Relaxed structures from a DFT study of interstitial Cu at the Al core of the 30° Shockley partial in AlSb (F-43m)

They can include metastable forms and reference structures, such as a clean host or a free molecule. Learned potentials proposed many of the starting structures, and made any amorphous part.

The defect in the dipole's cell (Al288CuSb288, charge +1), relaxed in r2SCAN:
577
Lattice="23.3494 -21.4254 1.0394 22.1577 21.4254 -0.9375 0 0 17.4789" pbc="T T T"
Sb 13.614 10.25 -0.398
Al 16.157 11.127 -0.26
Al 31.293 11.139 -0.331
Sb 18.73 6.684 -0.211
Sb 26.308 6.671 -0.18
Al 21.259 7.564 -0.176
Al 28.822 7.555 -0.239
Sb 21.23 10.238 -0.189
Sb 28.79 10.226 -0.242
Al 23.755 11.123 -0.185
Sb 16.189 13.812 -0.231
Al 18.729 14.697 -0.153
Al 26.275 14.688 -0.179
Al 18.8 4.012 -0.14
Al 26.38 4 -0.123
Sb 23.756 13.798 -0.145
Sb 18.793 17.375 -0.06
Sb 26.299 17.363 -0.095
Al 23.999 0.436 0.039
Al 16.573 0.457 0.047
Al 21.333 18.284 -0.035
Sb 14.118 -0.488 0.136
Al 29.255 -3.113 0.239
Al 14.142 -3.17 0.299
Sb 31.915 -7.55 0.423
Sb 34.438 -3.908 0.363
Al 11.685 -6.868 0.5
Sb 11.712 -4.239 0.508
Sb 9.136 -7.632 0.642
Al 34.464 -6.661 0.555
Al 6.644 -3.151 0.773
Al 37.09 -3.087 0.919
Sb 6.697 -0.458 0.933
Al 4.25 0.486 1.046
Sb 44.895 -0.46 1.169
Al 42.399 0.458 1.236
Sb 4.61 3.142 1.322
Sb 37.313 -0.388 1.395
Al 7.178 4.011 1.396
Cu 35.007 -1.551 1.475
Sb 7.238 6.691 1.497
Al 37.582 4.075 1.613
Sb 37.621 6.737 1.654
Al 9.79 7.545 1.703
Sb 12.44 3.073 1.826
Sb 35.072 3.251 1.788
Al 32.585 7.62 1.802
Sb 32.568 10.279 1.83
Al 12.346 11.156 1.766
Sb 14.911 6.682 1.869
Sb 30.094 6.678 1.937
Sb 17.431 10.245 1.937
Sb 10.437 -0.671 1.997
Al 14.968 4.004 1.952
Al 30.152 4.004 2
Sb 22.525 6.672 2.017
Al 17.448 7.567 1.96
Al 25.045 7.558 2.005
Sb 25.012 10.23 1.996
Al 19.965 11.129 1.994
Al 27.53 11.114 1.951
Sb 19.981 13.806 2.035
Sb 27.521 13.785 1.988
Sb 32.687 -0.458 2.103
Sb 20.075 3.115 2.068
Sb 27.649 3.111 2.066
Al 22.596 4 2.08
Al 22.509 14.698 2.051
Sb 22.561 17.375 2.143
Al 25.085 18.281 2.118
Sb 25.305 -0.458 2.219
Al 20.236 0.447 2.243
Al 27.812 0.442 2.179
Sb 17.73 -0.45 2.292
Al 12.821 0.446 2.253
Sb 20.401 -18.291 2.397
Al 22.924 -17.388 2.36
Sb 22.993 -14.713 2.442
Al 22.99 -6.688 2.449
Sb 22.927 -4.015 2.375
Al 17.877 -3.122 2.404
Al 25.447 -3.128 2.38
Al 17.974 -13.805 2.505
Al 25.521 -13.824 2.453
Sb 17.977 -11.136 2.533
Sb 25.546 -11.146 2.483
Al 28.078 -10.264 2.532
Al 20.494 -10.248 2.484
Sb 20.47 -7.575 2.466
Sb 28.068 -7.585 2.5
Al 15.42 -6.706 2.55
Sb 15.377 -4.032 2.499
Sb 30.538 -4.023 2.471
Al 33.061 -3.128 2.547
Al 30.601 -6.701 2.587
Al 10.4 -3.285 2.62
Sb 33.166 -11.181 2.693
Al 12.936 -10.288 2.674
Sb 12.921 -7.626 2.71
Al 35.054 0.748 2.679
Sb 35.731 -7.565 2.768
Al 7.874 -6.757 2.841
Sb 7.886 -4.093 2.906
Al 38.282 -6.714 2.99
Al 8.163 0.456 3.002
Sb 38.338 -4.034 3.092
Al 40.9 -3.143 3.177
Sb 3.08 -0.461 3.238
Al 0.589 0.46 3.303
Sb 41.151 -0.47 3.405
Al 38.675 0.436 3.604
Sb 8.501 3.082 3.564
Sb 38.805 3.127 3.763
Al 11.078 3.909 3.945
Sb 11.075 6.614 3.918
Al 36.37 7.612 3.859
Al 33.875 4.179 3.995
Sb 33.832 6.816 3.99
Al 13.609 7.548 4.032
Sb 13.614 10.245 3.978
Al 31.308 11.139 4.035
Al 28.83 7.568 4.125
Sb 28.797 10.239 4.125
Al 16.155 11.13 4.113
Sb 16.255 3.113 4.178
Sb 31.434 3.107 4.168
Al 18.79 4.001 4.234
Al 26.381 4.001 4.246
Sb 18.723 6.676 4.16
Sb 26.317 6.673 4.186
Al 21.253 7.561 4.195
Sb 21.231 10.236 4.18
Al 23.756 11.126 4.185
Sb 16.181 13.814 4.151
Sb 23.767 13.803 4.223
Al 18.721 14.697 4.224
Al 26.289 14.696 4.19
Sb 23.872 3.109 4.273
Sb 18.777 17.375 4.326
Sb 26.342 17.376 4.271
Al 21.315 18.281 4.343
Sb 21.536 -0.453 4.415
Sb 29.037 -0.46 4.402
Al 16.407 0.449 4.444
Al 24.038 0.44 4.393
Al 31.538 0.422 4.388
Sb 24.166 -18.289 4.54
Al 19.157 -17.389 4.603
Al 26.703 -17.385 4.554
Sb 26.781 -14.71 4.642
Al 21.736 -13.819 4.636
Sb 24.258 -7.579 4.643
Sb 19.149 -4.018 4.584
Sb 26.729 -4.023 4.587
Al 21.658 -3.124 4.551
Al 29.252 -3.123 4.635
Sb 13.878 -0.47 4.563
Sb 19.216 -14.713 4.676
Al 29.321 -13.827 4.711
Sb 21.751 -11.142 4.667
Sb 29.358 -11.143 4.731
Al 16.721 -10.254 4.73
Al 24.276 -10.255 4.665
Sb 16.698 -7.585 4.719
Al 19.209 -6.69 4.653
Al 26.786 -6.698 4.672
Al 14.098 -3.14 4.673
Sb 14.215 -11.159 4.826
Sb 31.913 -7.563 4.796
Sb 34.483 -3.918 4.785
Al 31.898 -10.26 4.853
Al 11.626 -6.696 4.877
Al 34.446 -6.627 4.906
Sb 11.591 -3.999 4.892
Sb 9.13 -7.619 5.011
Al 6.71 -3.157 5.137
Sb 6.975 -0.474 5.242
Al 37.068 -3.107 5.271
Al 35.111 0.721 5.289
Al 4.447 0.454 5.377
Sb 44.824 -0.462 5.564
Al 42.33 0.455 5.647
Sb 4.639 3.127 5.681
Al 7.196 4.001 5.745
Sb 37.416 -0.482 5.754
Sb 7.248 6.684 5.854
Al 37.607 4.098 5.969
Sb 37.629 6.754 6.028
Sb 35.116 3.248 6.133
Al 9.795 7.544 6.066
Al 12.343 11.167 6.135
Sb 12.399 3.047 6.219
Sb 14.898 6.663 6.245
Al 32.58 7.628 6.202
Sb 32.566 10.285 6.211
Al 14.945 3.979 6.332
Al 30.145 4.009 6.336
Sb 30.089 6.683 6.302
Al 17.438 7.556 6.331
Sb 17.428 10.235 6.306
Al 27.529 11.109 6.321
Sb 20.08 3.116 6.434
Sb 27.643 3.108 6.433
Al 22.6 4 6.447
Sb 22.527 6.672 6.384
Al 25.047 7.556 6.371
Sb 25.011 10.228 6.364
Al 19.963 11.122 6.362
Sb 19.984 13.8 6.401
Sb 27.516 13.779 6.363
Al 22.512 14.696 6.416
Sb 32.97 -0.404 6.504
Sb 22.571 17.373 6.503
Al 25.094 18.286 6.473
Sb 17.76 -0.455 6.593
Sb 25.273 -0.462 6.604
Al 20.259 0.447 6.575
Al 27.772 0.438 6.574
Al 22.913 -17.386 6.735
Sb 20.388 -18.293 6.775
Sb 22.988 -14.711 6.814
Al 25.515 -13.815 6.825
Sb 20.468 -7.573 6.842
Al 22.987 -6.689 6.823
Sb 15.379 -4.038 6.84
Sb 22.923 -4.016 6.75
Sb 30.585 -3.994 6.844
Al 17.878 -3.126 6.757
Al 25.441 -3.131 6.753
Al 12.665 0.428 6.806
Al 17.982 -13.796 6.876
Sb 17.98 -11.128 6.908
Sb 25.547 -11.138 6.853
Al 28.08 -10.255 6.904
Al 20.496 -10.245 6.858
Sb 28.079 -7.574 6.871
Al 15.426 -6.711 6.904
Al 33.117 -3.06 6.897
Al 12.936 -10.292 7.009
Sb 12.925 -7.631 7.004
Al 30.612 -6.678 6.953
Sb 33.167 -11.184 7.061
Sb 35.713 -7.559 7.124
Al 7.868 -6.768 7.22
Al 10.373 -3.281 7.194
Sb 7.864 -4.108 7.313
Al 38.261 -6.703 7.368
Sb 38.309 -4.021 7.475
Sb 3.126 -0.454 7.531
Al 40.87 -3.133 7.558
Al 0.63 0.46 7.619
Al 8.002 0.484 7.558
Sb 10.37 -0.664 7.811
Sb 41.06 -0.456 7.825
Al 38.562 0.484 7.987
Sb 8.463 3.112 7.955
Sb 38.789 3.155 8.142
Al 36.362 7.624 8.231
Al 11.055 3.924 8.327
Al 33.861 4.067 8.348
Sb 11.065 6.624 8.291
Sb 13.612 10.248 8.344
Sb 33.853 6.735 8.352
Al 13.604 7.553 8.402
Al 31.294 11.139 8.407
Sb 16.275 3.114 8.546
Sb 31.387 3.14 8.53
Sb 18.729 6.684 8.529
Al 28.823 7.555 8.497
Sb 28.79 10.226 8.495
Al 16.155 11.127 8.48
Sb 16.185 13.81 8.511
Al 31.589 0.481 8.627
Sb 23.869 3.106 8.644
Al 18.799 4.012 8.6
Al 26.381 3.999 8.616
Sb 26.309 6.67 8.557
Al 21.259 7.564 8.563
Sb 21.23 10.237 8.551
Al 23.755 11.123 8.554
Sb 23.756 13.798 8.595
Al 18.725 14.696 8.586
Al 26.274 14.688 8.561
Sb 26.299 17.363 8.645
Sb 29.089 -0.452 8.741
Sb 18.793 17.373 8.68
Al 21.332 18.283 8.705
Sb 21.489 -0.452 8.795
Al 23.999 0.436 8.773
Al 16.572 0.457 8.786
Sb 24.177 -18.289 8.9
Al 26.714 -17.389 8.91
Al 21.643 -3.122 8.921
Sb 14.118 -0.488 8.875
Al 19.151 -17.387 8.98
Sb 19.215 -14.711 9.048
Sb 26.785 -14.712 9.002
Al 21.734 -13.818 9.009
Sb 21.755 -11.142 9.037
Al 24.278 -10.253 9.036
Sb 24.263 -7.578 9.012
Al 19.195 -6.687 9.025
Al 26.79 -6.692 9.04
Sb 19.131 -4.013 8.956
Sb 26.736 -4.016 8.953
Al 14.141 -3.17 9.039
Al 29.262 -3.118 8.989
Al 29.327 -13.837 9.074
Sb 29.359 -11.152 9.098
Al 16.709 -10.251 9.101
Sb 16.681 -7.579 9.093
Sb 14.191 -11.133 9.198
Al 31.897 -10.261 9.22
Sb 31.909 -7.564 9.163
Al 11.685 -6.869 9.239
Sb 11.712 -4.239 9.247
Sb 34.466 -3.916 9.156
Al 34.441 -6.621 9.271
Sb 9.136 -7.632 9.38
Al 6.644 -3.152 9.512
Al 37.026 -3.067 9.652
Sb 6.698 -0.459 9.673
Al 4.25 0.485 9.786
Sb 44.901 -0.462 9.908
Al 42.405 0.45 9.975
Sb 37.192 -0.407 10.111
Sb 4.61 3.142 10.062
Al 7.178 4.01 10.136
Sb 7.238 6.69 10.236
Al 37.579 4.088 10.358
Sb 37.621 6.747 10.396
Al 9.789 7.545 10.443
Sb 35.072 3.265 10.542
Al 32.583 7.625 10.541
Al 12.342 11.168 10.504
Sb 12.44 3.073 10.566
Sb 14.91 6.684 10.61
Sb 32.568 10.283 10.569
Sb 10.437 -0.671 10.736
Al 14.967 4.005 10.693
Al 30.15 4.01 10.737
Sb 30.092 6.684 10.674
Al 17.447 7.568 10.701
Al 25.046 7.557 10.744
Sb 17.43 10.246 10.678
Sb 25.013 10.23 10.735
Al 19.964 11.128 10.734
Al 27.531 11.114 10.689
Sb 27.522 13.785 10.727
Sb 20.075 3.115 10.807
Sb 27.648 3.11 10.804
Al 22.596 4 10.818
Sb 22.525 6.672 10.755
Sb 19.98 13.806 10.774
Al 22.508 14.697 10.791
Sb 32.737 -0.451 10.855
Al 27.802 0.44 10.914
Sb 22.561 17.374 10.884
Al 25.085 18.281 10.858
Sb 25.295 -0.459 10.955
Sb 17.731 -0.449 11.031
Al 12.821 0.447 10.993
Al 20.237 0.447 10.981
Sb 20.403 -18.296 11.137
Al 22.924 -17.389 11.1
Sb 22.923 -4.015 11.113
Al 17.877 -3.122 11.143
Al 25.442 -3.128 11.115
Sb 22.993 -14.714 11.182
Al 17.975 -13.8 11.246
Al 25.521 -13.824 11.193
Sb 25.546 -11.147 11.223
Al 20.495 -10.247 11.224
Sb 20.47 -7.574 11.206
Sb 28.068 -7.585 11.24
Al 22.989 -6.688 11.188
Sb 15.377 -4.031 11.239
Sb 30.557 -4.013 11.213
Sb 17.978 -11.132 11.273
Al 28.077 -10.263 11.271
Al 15.421 -6.705 11.29
Al 30.599 -6.691 11.319
Al 33.078 -3.077 11.259
Al 35.05 0.727 11.341
Sb 33.165 -11.182 11.431
Al 12.935 -10.285 11.415
Al 10.4 -3.285 11.359
Sb 12.921 -7.624 11.45
Sb 35.716 -7.559 11.486
Al 7.875 -6.758 11.58
Sb 7.886 -4.094 11.645
Al 38.265 -6.705 11.722
Al 8.163 0.456 11.742
Sb 38.327 -4.025 11.808
Al 40.89 -3.143 11.911
Sb 3.082 -0.462 11.979
Al 0.592 0.459 12.041
Sb 41.152 -0.474 12.139
Al 38.659 0.406 12.238
Sb 8.502 3.082 12.304
Sb 38.804 3.104 12.49
Al 36.367 7.616 12.6
Al 11.079 3.91 12.684
Al 33.864 4.189 12.734
Sb 11.075 6.615 12.658
Sb 33.828 6.824 12.732
Sb 13.611 10.252 12.716
Al 13.608 7.554 12.772
Al 31.309 11.139 12.775
Sb 16.255 3.113 12.918
Sb 31.422 3.116 12.906
Sb 18.724 6.676 12.9
Sb 26.317 6.674 12.925
Al 21.254 7.56 12.934
Al 28.829 7.571 12.863
Sb 21.231 10.236 12.919
Sb 28.797 10.241 12.864
Al 16.152 11.135 12.852
Al 23.757 11.125 12.924
Sb 16.175 13.821 12.883
Al 26.289 14.695 12.929
Al 31.503 0.424 13.05
Sb 23.871 3.109 13.012
Al 18.79 4.001 12.974
Al 26.38 4.001 12.982
Sb 23.768 13.803 12.963
Al 18.717 14.697 12.961
Sb 26.342 17.375 13.011
Sb 29.01 -0.458 13.143
Al 24.035 0.44 13.132
Sb 18.773 17.374 13.06
Al 21.311 18.281 13.081
Sb 21.534 -0.453 13.155
Al 16.408 0.45 13.184
Sb 24.167 -18.289 13.279
Al 19.149 -17.395 13.337
Al 26.704 -17.385 13.294
Sb 19.148 -4.018 13.324
Sb 26.718 -4.025 13.323
Al 21.657 -3.124 13.29
Sb 13.879 -0.47 13.303
Sb 19.215 -14.717 13.413
Sb 26.781 -14.709 13.382
Al 21.734 -13.821 13.375
Sb 21.75 -11.144 13.406
Al 24.275 -10.256 13.404
Sb 24.256 -7.581 13.383
Al 19.209 -6.69 13.392
Al 26.784 -6.699 13.41
Al 14.099 -3.14 13.413
Al 29.237 -3.12 13.353
Al 29.321 -13.826 13.45
Sb 29.358 -11.143 13.469
Al 16.721 -10.252 13.469
Sb 16.698 -7.584 13.459
Sb 31.912 -7.561 13.528
Sb 34.475 -3.91 13.505
Sb 14.215 -11.156 13.567
Al 31.898 -10.257 13.589
Al 11.626 -6.695 13.617
Al 34.442 -6.616 13.628
Sb 11.591 -3.999 13.632
Sb 9.13 -7.618 13.751
Al 6.71 -3.157 13.877
Al 37.055 -3.103 13.985
Sb 6.975 -0.474 13.982
Al 35.109 0.736 13.953
Al 4.447 0.455 14.117
Sb 44.824 -0.462 14.303
Sb 37.409 -0.478 14.434
Al 42.331 0.454 14.373
Sb 4.64 3.127 14.421
Al 7.197 4.002 14.485
Sb 7.25 6.686 14.593
Al 37.606 4.089 14.689
Sb 37.631 6.748 14.763
Al 9.796 7.547 14.806
Sb 35.115 3.244 14.861
Al 32.579 7.631 14.944
Al 12.342 11.174 14.875
Sb 12.399 3.047 14.959
Sb 14.899 6.664 14.983
Sb 30.086 6.69 15.043
Sb 17.428 10.237 15.043
Sb 32.566 10.288 14.954
Al 14.945 3.98 15.071
Al 30.138 4.018 15.068
Sb 22.528 6.672 15.124
Al 17.439 7.557 15.07
Al 25.048 7.556 15.111
Sb 25.012 10.228 15.104
Al 19.964 11.123 15.101
Al 27.53 11.109 15.062
Sb 19.984 13.801 15.138
Sb 27.516 13.779 15.103
Sb 32.955 -0.38 15.188
Sb 20.081 3.115 15.174
Sb 27.639 3.112 15.174
Al 22.601 4 15.187
Al 22.512 14.697 15.155
Sb 22.569 17.374 15.242
Al 25.093 18.286 15.212
Sb 17.76 -0.455 15.333
Sb 25.265 -0.462 15.348
Al 20.259 0.447 15.315
Al 27.76 0.442 15.311
Sb 20.387 -18.294 15.508
Al 22.912 -17.387 15.473
Sb 22.921 -4.017 15.49
Al 17.879 -3.127 15.498
Al 25.438 -3.13 15.49
Al 12.665 0.428 15.545
Sb 22.988 -14.712 15.553
Al 17.981 -13.799 15.612
Al 25.515 -13.815 15.565
Sb 17.979 -11.13 15.647
Sb 25.547 -11.138 15.593
Al 28.081 -10.254 15.643
Al 20.496 -10.246 15.597
Sb 20.468 -7.574 15.582
Sb 28.08 -7.573 15.61
Al 15.426 -6.711 15.645
Al 22.987 -6.69 15.562
Sb 15.379 -4.038 15.58
Sb 30.564 -3.992 15.568
Al 33.075 -3.025 15.573
Sb 12.925 -7.631 15.745
Al 30.614 -6.675 15.683
Sb 33.168 -11.179 15.798
Al 12.936 -10.291 15.75
Sb 35.713 -7.544 15.855
Al 10.374 -3.28 15.934
Al 7.869 -6.768 15.96
Al 38.264 -6.701 16.107
Sb 7.864 -4.108 16.052
Sb 38.307 -4.013 16.192
Al 40.875 -3.133 16.294
Sb 3.124 -0.454 16.271
Al 8.003 0.485 16.298
Al 0.627 0.461 16.359
Sb 10.37 -0.663 16.55
Sb 41.067 -0.457 16.559
Al 38.572 0.482 16.633
Sb 8.463 3.113 16.695
Sb 38.786 3.148 16.87
Sb 11.066 6.625 17.03
Al 36.365 7.618 16.966
Al 11.056 3.925 17.066
Al 33.861 4.062 17.068
Sb 33.855 6.73 17.092
Al 13.605 7.553 17.14
Al 31.583 0.493 17.302
Sb 16.276 3.114 17.284
Sb 31.384 3.149 17.263
Sb 23.869 3.106 17.386
Sb 21.489 -0.452 17.538
Sb 29.09 -0.447 17.478
Sb 24.176 -18.288 17.639
Al 26.714 -17.387 17.649
Al 19.151 -17.391 17.713
Sb 26.787 -14.71 17.741
Al 21.733 -13.82 17.747
Sb 19.132 -4.014 17.697
Sb 26.733 -4.016 17.692
Al 21.644 -3.123 17.662
Sb 19.213 -14.714 17.785
Al 29.33 -13.834 17.813
Sb 21.754 -11.144 17.776
Sb 29.363 -11.146 17.837
Al 16.709 -10.253 17.84
Al 24.278 -10.254 17.775
Sb 16.681 -7.581 17.832
Sb 24.264 -7.578 17.752
Al 19.195 -6.688 17.764
Al 26.791 -6.692 17.778
Sb 14.192 -11.138 17.937
Al 31.903 -10.256 17.958
